First-principles data

1. MgO (magnesium oxide), B–vacancy defect pair (B_{Mg}–V_{O}), charge +1, Cs symmetry, local vibrational mode: the highest of 2, an asymmetric O-B-O stretch: RPBE at r2SCAN's lattice (remark: its lab check passed, but had no case like this) wave number within the harmonic approximation 988 cm-1
2. clean (2×2)-reconstructed GaN(0001) with gallium adatoms, reaction SiH2Cl2(g) → SiH2Cl* + Cl* (dissociative adsorption; SiH2Cl goes to the Ga adatom and Cl to the Ga rest atom) at an adatom and the nearest rest atom (bare Ga and bare Ga), 1.05 nm² supercell: rev-vdW-DF2//r2SCAN+rVV10 (remark: not checked against measurements) E_ads of the unreacted molecule (negative = bound) -0.52 eV, energy change from the separated reactants to the product, at the best site located -1.97 eV
3. bare cubic TaN(100), distorted, N atom (bonded to 2 C and Zr, and to Ta of the surface; N-C 1.47 to 1.48 Å, N-Zr 2.18 Å, N-surface Ta 2.34 Å) of intact adsorbed Zr(NEtMe)4, coverage 0.65 per nm²: r2SCAN ΔSCF on r2SCAN+rVV10 geometries (remark: its lab check passed, but had no case like this; the thin slab distorts; the surface is metastable, as it has a lower form; the slab is probably too thin, so it may be 0.4 eV off; the hole is probably overscreened in this small cell) EB(N 1s) (EF = 0, calibrated to one experimental line) 399.56 eV, N 1s binding energy shift relative to the substrate peak 1.14 eV, relaxation contribution to the N 1s chemical shift with respect to the substrate peak 1.09 eV
4. clean p(2×2)-reconstructed Si0.5Ge0.5(100) surface with asymmetric dimers, Si atom (bonded to 3 C and Cl) of intact adsorbed SiMe3Cl, θ = 0.82 nm⁻²: PBEsol ΔSCF on r2SCAN+rVV10 geometries (remark: not checked against measurements; one random arrangement of the alloy; at best metastable, as a reacted form is lower) Si 2p3/2 BE shift referenced to Si attached to 3 C and one Cl in chlorotrimethylsilane vapor -0.26 eV
5. h-boron nitride, N–H defect pair (N_{B}–H_{i}), at the measured lattice, charge -2, spin 1/2, about C1 symmetry, nucleus: B with 4 N at 1.48 to 1.51 Å, 1.5 Å from the atom with the most spin: HSE06 (remark: in a test radical the isotropic part was over 25% off the all-electron value) principal ¹¹B hyperfine coupling constant of smallest magnitude -8.25 MHz, boron-11 HFC principal value (second largest in magnitude) -13.8 MHz, ¹¹B principal hyperfine component Azz (largest in magnitude) -16.4 MHz, core spin-polarisation contribution to the ¹¹B Fermi contact term 0.69 MHz
6. bilayer model 2 of a-SiO2 on top of a-InGaZnO4, In atom (bonded to 4 O at 2.05 to 2.14 Å and 1 Cl at 2.55 Å; bonded to the added Cl; 1.4 Å into the amorphous InGaZnO4 from the interface) at an O vacancy with added Cl (charge +1; 0.4 Å into the amorphous SiO2 from the interface) in a stack: HSE06 ΔSCF (remark: atoms' shifts narrowly missed their lab check; one small model of the interface; includes a wider rearrangement of the stack) In 3d binding energy shift relative to the average inside the defect-free amorphous InGaZnO4 0.83 eV
7. reaction Ru(CH2CHCH2)2(cod)* → Ru(cyclo[CCH2CH2CHCHCH2CH2CH])(CH2CHCH2)2* + H* on Ru(0001) precovered with 10.1 H per nm², 1.59 nm² cell, cod: 1,5-cyclooctadiene: optB88-vdW//rev-vdW-DF2 (remark: the same calculation in rev-vdW-DF2 missed its lab check on clean surfaces' barriers; the search may have missed a lower arrangement of the layer) Ea from the adsorbed reactant 1.35 eV, ETS(covered) − ETS(clean), both relative to the gas phase 0.63 eV
8. Pca2₁ HfO2 with 6.25% La on cation sites, compensated by vacancies on 1.56% of O sites, (111) film, -3% biaxial strain, one Hf30La2O63 SQS, lowest-barrier unconstrained switching path found, 32 f.u.: LDA (remark: not checked against measurements) switching barrier Eb 21.0 meV per formula unit
9. insertion WBr5(g) + SiHCl(g) → W(SiHBrCl)Br4(g): ωB97X-D3(BJ) (remark: the bond is only partly broken in the product) net atomic charge of W in the product from Hirshfeld population analysis 0.26 e, net atomic charge of Si in the product from Hirshfeld population analysis 0.22 e
10. amorphous indium-zinc oxide (1:2 In:Zn), Zn atom (bonded to 4 O; 2.66 Å from the defect) at an O vacancy holding two H (charge 0; as two H on metals; the missing O was bonded to 1 In and 3 Zn; nearest metals Zn at 1.9 Å, Zn at 2.0 Å, In at 2.1 Å, Zn at 2.7 Å and Zn at 2.9 Å): LAK on r2SCAN geometries (remark: such values missed their lab check; a learned potential made the glass; the sign means little, as η is near 1) ⁶⁷Zn quadrupolar coupling constant C_Q -33.2 MHz
11. missing O atom near the interface of amorphous HfO2 with amorphous SiO2, in the amorphous SiO2, 0.8 Å away from interface 1: HSE06 (remark: one site in one model; shallow levels aren't counted; a nearby site is lower; a lower state of another sort isn't counted; includes a wider rearrangement of the stack) thermodynamically stable charge state with EF at the valence band maximum of amorphous HfO2 2 e, stable charge state with the Fermi level at the conduction band minimum of a-HfO2 -2 e
12. β-silicon nitride [No. 176], Hf–Mg defect pair (Hf_{Si}–Mg_{Si}), charge 0, atom: N with 1 Si at 1.65 Å, 1 Hf at 1.87 Å and 1 Mg at 1.92 Å, 1.9 Å from the defect: PBEsol ΔSCF on r2SCAN geometries (remark: such values missed their lab check) N 1s BE shift referenced to the same crystallographic site in the pristine host -1.96 eV, N 1s core-level binding energy shift relative to the average over N sites in the perfect crystal -1.86 eV
13. gas-phase oxygen transfer Ir(C2H4)(acac) + N2O → IrO(C2H4)(acac) + N2, acac: acetylacetonate: PW6B95-D3(BJ)//ωB97X-D3(BJ) (remark: the same calculation in ωB97M-V missed its lab check on transition metals' reaction enthalpies; strong spin-orbit coupling is left out) heat of reaction ΔH at 298 K -255.5 kJ/mol
14. initially bare monoclinic ZrO2(-111), then modified (O replaced by 2 Cl: 3.0 per nm²), recoil ejection of ZrCl from the surface, kick along the outward normal to the group ZrCl as a whole with ligands that it shared with its neighbours, which has 4 Zr-O, 1 Zr-Cl and 1 Cl-Zr bonds to the surface and whose Zr lies 2.35 Å below the highest atom, 1.33 nm² cell at 0 K, one trajectory after a recoil of 21.91 eV, the departing fragment being the kicked atoms with any ligands that hung on them, less any that have broken away: r2SCAN molecular dynamics KE_⊥ of the departing fragment at 89.89 fs 3.28 eV, KE_⊥ of the departing fragment at 112.39 fs 3.31 eV, KE_⊥ of the departing fragment at 136.26 fs 1.57 eV, KE_⊥ of the departing fragment at 173.95 fs 0.85 eV, KE_⊥ of the departing fragment at 224.61 fs 0.28 eV, KE_⊥ of the departing fragment at 302.43 fs 0.27 eV
15. bond scission in SiH3CH3* yielding SiH2CH3* + H* on Si-terminated CoSi2(111) after adsorption of an additional 16.1 Si atoms nm⁻², supercell area of 1.12 nm²: harmonic transition-state theory on rev-vdW-DF2 (remark: this method missed its lab check on clean surfaces' barriers) lg(k_fwd/s⁻¹) at 200 °C 6.0, lg(k_fwd/s⁻¹) at 300 °C 7.0, lg(k_fwd/s⁻¹) at 400 °C 7.7, log₁₀(k_−1/s⁻¹), reverse step, per site with θ = 1 for each reacting adsorbate, T = 300 °C 0.1, log10 of the reaction probability per gas-surface collision at 300 °C -5.6
16. hydroxylated (-111) surface of monoclinic HfO2 with 2.3 terminal and 2.3 bridging OH groups per nm², O atom (bonded to S; accepting an H bond from O) of intact adsorbed SOCl2, θ = 0.76 nm⁻²: r2SCAN ΔSCF on r2SCAN+rVV10 geometries (remark: not checked against measurements; partly dissociated, with a bond stretched by over 18%; at best metastable, as a reacted form is lower) O 1s core-level shift (CLS) from the line of O bound to S in gas-phase SOCl2 -2.39 eV, initial-state term of ΔEB(O 1s) relative to O attached to S in SOCl2 gas -1.03 eV, final-state component ΔE_final of the O 1s shift from O bonded to S in SOCl2 gas -1.36 eV
17. polar tetragonal (P4mm) PbTiO3(001) slab between the (001) faces of two short-circuited aluminum electrodes, 16 cation planes thick, ending in TiO2 below and PbO above, fcc Al strained to fit the film, abrupt single-domain model, at the bottom electrode: PBEsol on r2SCAN+rVV10 geometries (remark: the same calculation in r2SCAN+rVV10 missed its lab check; carriers spilled into the film in r2SCAN+rVV10, so barriers and fields reflect a pinned band edge, not the interface; an electrode reconstructed; sensitive to the k-mesh; includes any change in the interface's bonding) n-type SBH difference between polarization states (away from minus toward the electrode) 0.35 eV
18. β-Ga2O3 (space group C2/m) doped with 3.2×10²¹ cm⁻³ Bi (8.33% substitution on the Ga sublattice), neutral dopant in a periodic supercell, site coordinated by 6 O, undoped r2SCAN lattice parameters, without SOC: LAK on r2SCAN geometries (remark: not checked against measurements) VBM shift upon doping, with host-core alignment -0.043 eV, unfolded spectral weight of the valence band maximum 79 %, Bi contribution to the valence band maximum 0.4 %
19. elementary step AlH(CH3)2* → Al(CH3)2* + H* on IrAl(110) (Al/Ir termination, PF3 precoverage 2.9 nm⁻²), supercell area of 1.02 nm²: harmonic transition-state theory on optB88-vdW//rev-vdW-DF2 (remark: the same calculation in rev-vdW-DF2 missed its lab check on clean surfaces' barriers; a bond is so stretched that an adsorbate may be little more than its pieces; no saddle, as the path falls straight to the products) lg(k_fwd/s⁻¹) at 200 °C 10.9, lg(k_fwd/s⁻¹) at 300 °C 11.2, lg(k_fwd/s⁻¹) at 400 °C 11.4, log₁₀(k_−1/s⁻¹), reverse step, per site with θ = 1 for each reacting adsorbate, T = 300 °C 10.1
20. HfZrO4 (HZO) [No. 7], N–Y defect pair (N_{O}–Y_{Zr}), polar orthorhombic phase, Hf and Zr in alternate (001) planes, charge +2, on the O site with 2 Hf at 2.04 to 2.13 Å and 1 Zr at 2.17 Å, atom: Y with 7 O at 2.14 to 2.98 Å, part of the defect: r2SCAN ΔSCF (remark: such values missed their lab check, which had only other elements) Y 3d core-level binding energy shift relative to substitutional Y on the Hf site in charge state -1 0.73 eV, Y 3d initial-state CLS vs. Y_Hf (q = -1) 0.76 eV, final-state contribution to the Y 3d core-level shift relative to Y on the Hf site in charge state -1 -0.03 eV
21. amorphous SiBCN with 8 at.% H (Si28B24N54C8H10 model), reaction B-C + CH3OH → B-OCH3 + H-C of one molecule with one B-C bond, lowest of all such bonds tested: PBE0-D3(BJ) on r2SCAN+rVV10 geometries (remark: the same calculation in r2SCAN+rVV10 missed its lab check on reaction energies; the glass is a bond-switching model; this glass's gap and easiest reactions may be those of defects; the attacked bond doesn't fully break) overall reaction energy from the free gas molecule and guest-free glass to the product (negative if downhill) -2.25 eV
22. hexagonal La2O3 [P-3m1], Ge on La's site next to Ge on La's site, charge 0, atom: Ge with 4 O at 1.76 to 1.82 Å, part of the defect: PBEsol ΔSCF on r2SCAN geometries (remark: such values missed their lab check) Ge 2p core-level binding energy shift relative to substitutional Ge on the La site in charge state +1 -0.20 eV
23. hydroxyl-covered β-Ga2O3(010) surface bearing 5.8 terminal and 5.8 bridging OH groups nm⁻², reaction O-H* + Ta(NMe2)5 → O-Ta(NMe2)4* + HNMe2 (first ligand exchange), 1.37 nm² supercell: r2SCAN+rVV10 (remark: other bonds change too) formed Ta-O bond length in the final state (FS) 2.16 Å
24. gaseous WEt5, name: pentaethyltungsten: ωB97M-V//ωB97X-D3(BJ) (remark: not checked against measurements) adiabatic ionization energy 6.09 eV
25. rutile tin dioxide, Ga–N defect pair (Ga_{Sn}–N_{O}), charge -1, spin 1/2, about C2v symmetry, nucleus: Ga with 5 O at 1.98 to 2.04 Å and 1 N at 2.03 Å, part of the defect, 2.03 Å from the atom with the most spin: PBEsol on HSE06 geometries local spin population from Voronoi analysis -0.005 electrons
26. C-type scandium oxide, interstitial Si atom (Si_{i}): r2SCAN (remark: the spin is unsure; a lower state may be missing) N_unpaired (q = +1) 1
27. β-ZrF4(100), ligand transfer F* + SiCl4 → Cl* + SiFCl3, which hands Cl to a top Zr atom (originally bonded to 6 F; already with 1 Cl in place of as many F), 1.54 nm² cell: rev-vdW-DF2//r2SCAN+rVV10 (remark: r2SCAN+rVV10 missed its lab check on barriers) energy barrier from the adsorbed state 0.89 eV, ETS relative to the separated reactants 0.54 eV, reverse activation energy from the adsorbed products 0.73 eV, largest cumulative energy rise from any state to a later one on the reaction and desorption pathway 0.89 eV
28. gas-phase dissociative electron attachment e⁻ + FeCpMe(CO)2 → FeMe(CO)2 + Cp⁻: ωB97M-V//ωB97X-D3(BJ) (remark: not checked against measurements; the double hybrid and the other functionals disagree; a ground state's spin is unsure) thermochemical threshold Eth(0 K) 1.65 eV
29. CH3NH2(a) → CH2NH2(a) + H(a) on the Si-terminated (110) face of Mo5Si3: harmonic transition-state theory on optB88-vdW//rev-vdW-DF2 (remark: the same calculation in rev-vdW-DF2 missed its lab check on barriers) lg(k_fwd/s⁻¹) at 200 °C 2.8, lg(k_fwd/s⁻¹) at 300 °C 4.4, lg(k_fwd/s⁻¹) at 400 °C 5.5, log₁₀(k_−1/s⁻¹), reverse step, per site with θ = 1 for each reacting adsorbate, T = 300 °C 2.5, log10 of the reaction probability per gas-surface collision at 300 °C -3.3
30. prereaction complex for the ligand exchange TaH2F3(g) + BH3(g) → TaH3F2(g) + BH2F(g), spin multiplicity 1: ωB97X-D3(BJ) boron–fluorine distance for the bond that the reaction forms 3.06 Å, MBO(B–F) for the bond formed during the reaction 0.00
31. aqueous conversion of [Mo(H3SiO4)(OH)3(H2O)] (trigonal bipyramidal, triplet, ligand bound by 1 O, protonated at O ×3) to [Mo(H3SiO4)(OH)3(H2O)2] (octahedral, triplet, ligand bound by 1 O, protonated at O ×3), balanced by liquid water; ligand, in any protonation state: silicate: r2SCAN-D4/SMD//B3LYP-D4 with no outer waters (remark: not checked against measurements) standard ΔG at 25 °C 0.3 kJ/mol
32. CaMgSi2O6 in non-crystalline form, one He atom, at one cell's bottleneck, in a ring of 1 Ca, 2 Mg, 3 Si and 6 O atoms, centred 1.65 Å from the nearest atom of the undisturbed glass, closest contact He to Ca 2.12 Å, at the transition state: r2SCAN+rVV10 (remark: a learned potential made the glass; bonds of the glass change) maximum guest harmonic frequency in the frozen-host approximation 620 cm-1, ω_harm of the guest (2nd highest mode, fixed host) 460 cm-1